First-principles data

| formula | symmetry | functional | largest persistent d-electron local moment in the paramagnet [μ_B] | maximum instantaneous local moment of a d shell [μ_B] |
|---|---|---|---|---|
| Sn4 Te10 V1 | P-3m1 | PBEsol+DMFT | 2.507 | 2.824 |